tetragonal niobium telluride (Nb5Te4) [I4/m], nickel-for-niobium substitution (7-fold site), 1 in every 15 substituted by HSE06 → density of electronic states g(E) within roughly 0.4 eV on either side of the Fermi level 0.381 states/eV per atom
orthorhombic intermetallic HfPd8Al2 [Immm], neutral palladium vacancy (next to 2 Al, 2 Hf and 8 Pd), 33-site supercell by PBEsol → density of electronic states g(E) within roughly 0.4 eV on either side of the Fermi level 0.337 states/eV per atom
orthorhombic nickel platinum aluminum oxide (NiPtAl2O8) [Pmmm] by PBEsol → density of electronic states g(E) within roughly 0.4 eV on either side of the Fermi level 0.540 states/eV per atom
orthorhombic ordered BaAl2Si1.5Ge0.5 [C222] by PBEsol → density of electronic states g(E) within roughly 0.4 eV on either side of the Fermi level 0.348 states/eV per atom
tetragonal AgCu2SbSe4 [I-42m], silicon-for-antimony substitution, 1 in every 4 substituted by r2SCAN → density of electronic states g(E) within roughly 0.4 eV on either side of the Fermi level 0.363 states/eV per atom
tetragonal intermetallic Pd9CuSn2 [P4/mmm], aluminum-for-tin substitution, 1 in every 4 substituted by HSE06 → density of electronic states g(E) within roughly 0.4 eV on either side of the Fermi level 0.523 states/eV per atom
TaW3S4Se4 [Pm], Bi substituting for W (site 3 of 3), 1 in 6 by HSE06+D3(BJ) → density of electronic states g(E) within roughly 0.4 eV on either side of the Fermi level 0.299 states/eV per atom
orthorhombic scandium zirconium nickel silicide (Sc2ZrNi4Si4) [Immm], germanium-for-silicon substitution (9-fold site), doped with 25% germanium by PBEsol → density of electronic states g(E) within roughly 0.4 eV on either side of the Fermi level 0.510 states/eV per atom
rhombohedral CS2V2 [R-3m], arsenic-for-sulfur substitution, 1 in every 14 substituted by r2SCAN+D3(BJ) → density of electronic states g(E) within roughly 0.4 eV on either side of the Fermi level 0.352 states/eV per atom
orthorhombic intermetallic Ti3Ru [Cmcm], nickel-for-ruthenium substitution, 1 in every 8 substituted by r2SCAN+rVV10 → density of electronic states g(E) within roughly 0.4 eV on either side of the Fermi level 0.922 states/eV per atom
tetragonal ordered TiPdAuIn0.5Al0.5 [P-4m2], neutral gold-on-indium antisite defect, 32-site supercell by LDA → density of electronic states g(E) within roughly 0.4 eV on either side of the Fermi level 0.662 states/eV per atom
tetragonal strontium bismuth antimonide (Sr4Bi2Sb) [I-42d], tin-for-antimony substitution, 1 in every 4 substituted by HSE06 → density of electronic states g(E) within roughly 0.4 eV on either side of the Fermi level 0.425 states/eV per atom
monoclinic CGe6Si5 [Pm] by SG4 → density of electronic states g(E) within roughly 0.4 eV on either side of the Fermi level 0.080 states/eV per atom
Mg3Pd12Ag [P4/mmm], neutral Pd vacancy (site 2 of 5), 32-atom cell by PBEsol → density of electronic states g(E) within roughly 0.4 eV on either side of the Fermi level 0.847 states/eV per atom
monoclinic intermetallic Ca5Ag [C2/m], neutral calcium vacancy (12-fold site), 36-site supercell by r2SCAN+SOC → density of electronic states g(E) within roughly 0.4 eV on either side of the Fermi level 1.006 states/eV per atom
hexagonal intermetallic HfV6Sn6 [P6/mmm] by r2SCAN → density of electronic states g(E) within roughly 0.4 eV on either side of the Fermi level 0.578 states/eV per atom
monoclinic ordered CaMg5Al0.5Ga1.5 [C2] by r2SCAN → density of electronic states g(E) within roughly 0.4 eV on either side of the Fermi level 0.356 states/eV per atom
tetragonal AsTeY [P4/nmm], neutral yttrium-on-tellurium antisite defect, 48-site supercell by HSE06 (remark: doubtful: the cells may differ in a second way, such as a distortion that only some of them made, so their differences needn't come from the stated change) → density of electronic states g(E) within roughly 0.4 eV on either side of the Fermi level 0.152 states/eV per atom
tetragonal intermetallic Ca2Ni3CuGa4 [P-4m2], neutral copper-on-nickel antisite defect (5-fold site), 30-site supercell by r2SCAN → density of electronic states g(E) within roughly 0.4 eV on either side of the Fermi level 0.523 states/eV per atom
W4Ag [I4/m] by r2SCAN+rVV10 → density of electronic states g(E) within roughly 0.4 eV on either side of the Fermi level 0.730 states/eV per atom
tetragonal intermetallic LaMnIn5 [P4/mmm], mercury-for-indium substitution (12-fold site), 1 in every 20 substituted by PBEsol → density of electronic states g(E) within roughly 0.4 eV on either side of the Fermi level 0.607 states/eV per atom, DOS spin polarization near E_F -31.09 %, total spin moment per cell 10.85 μ_B, largest local magnetic moment (spin contribution) 3.082 μ_B
tetragonal intermetallic La12AgAl3 [P4/mmm] by PBEsol → density of electronic states g(E) within roughly 0.4 eV on either side of the Fermi level 1.212 states/eV per atom
rhombohedral ordered In0.75Ga0.25P0.25Sb0.75 [R3m], selenium-for-phosphorus substitution, 1 in every 4 substituted by LDA → density of electronic states g(E) within roughly 0.4 eV on either side of the Fermi level 0.126 states/eV per atom
tetragonal strontium rhodium nickel antimonide (Sr2Rh4NiSb3) [P-4m2], neutral strontium vacancy, 30-site supercell by HSE06 → density of electronic states g(E) within roughly 0.4 eV on either side of the Fermi level 0.489 states/eV per atom, DOS spin polarization near E_F -6.59 %, largest local magnetic moment (spin contribution) 1.146 μ_B